Simulation summary

formula	space group	system	method	result
Sn3GeSi2N8	Imm2	-	GGA-PBEsol	unit-cell parameter a 5.974 Å; lattice constant b 6.070 Å; unit-cell edge length c 8.496 Å
TaAg	P4/nmm	-	r²SCAN	unit-cell parameter a 3.402 Å; unit-cell edge length c 6.122 Å; volumetric mass density 13.53 g cm⁻³; nearest-neighbor distance averaged over all atoms 2.794 Å; shortest nearest-neighbor distance 2.788 Å
Mg2H2O3	P-3m1	-	PBE+D3(BJ)	unit-cell parameter a 3.060 Å; unit-cell edge length c 7.253 Å; volumetric mass density 2.785 g cm⁻³; nearest-neighbor distance averaged over all atoms 1.448 Å; mean interlayer d-spacing 7.253 Å
AlInCO	P3m1	-	GGA-PBEsol	unit-cell parameter a 3.473 Å; unit-cell edge length c 5.414 Å; volumetric mass density 4.985 g cm⁻³; nearest-neighbor distance averaged over all atoms 1.999 Å; In–neighbour distance averaged over the 4 closest atoms 2.161 Å; Al–neighbour distance averaged over the 4 closest atoms 2.035 Å
Zr3Ti2Si3	P6_3/mcm	Ti-site W, 1 in every 8 substituted	r²SCAN	unit-cell parameter a 7.782 Å; unit-cell edge length c 5.314 Å; avg. dopant–NN distance (8 neighbors) 2.691 Å; volumetric strain based on volume per atom -0.547 %
LuCuNI	P3m1	-	GGA-PBEsol	unit-cell parameter a 3.723 Å; unit-cell edge length c 6.504 Å; volumetric mass density 8.070 g cm⁻³; nearest-neighbor distance averaged over all atoms 2.166 Å; shortest nearest-neighbor distance 1.867 Å
half-Heusler TiIrSb	F-43m	-	r²SCAN	unit-cell parameter a 6.140 Å; volumetric mass density 10.38 g cm⁻³; nearest-neighbor distance averaged over all atoms 2.659 Å; Ir–neighbour distance averaged over the 8 closest atoms 2.659 Å
Ge3Si3N8	C2	Si-site Bi (site 1 of 2), 1 in every 6 substituted	GGA-PBE	unit-cell parameter a 9.585 Å; lattice constant b 6.918 Å; unit-cell edge length c 6.693 Å; avg. dopant–NN distance (4 neighbors) 2.211 Å; volumetric strain based on volume per atom 6.230 %
PtNi3GeSi	P3m1	-	GGA-PBEsol	unit-cell parameter a 3.933 Å; unit-cell edge length c 11.17 Å
HfSnO4	Cmmm	-	LDA	unit-cell parameter a 6.722 Å; lattice constant b 6.773 Å; unit-cell edge length c 3.176 Å; volumetric mass density 8.298 g cm⁻³; nearest-neighbor distance averaged over all atoms 2.058 Å; shortest nearest-neighbor distance 2.054 Å
WMo3SeTe7	P3m1	-	r²SCAN+rVV10	unit-cell parameter a 3.511 Å; unit-cell edge length c 28.10 Å
HfTaN2	P-6m2	N-site P, 1 in every 18 substituted	GGA-PBEsol	unit-cell parameter a 3.047 Å; unit-cell edge length c 5.552 Å; avg. dopant–NN distance (6 neighbors) 2.367 Å; volumetric strain based on volume per atom 2.882 %